Computed values

Task: estimate the rev-vdW-DF2 result for Nb2Br10 in solid form (molecular solid, P-1, 1 f.u. per primitive cell).
Answer: mean distance between bonded niobium and bromine atoms 2.549 angstrom and shortest intermolecular Br···Br distance 3.69 angstrom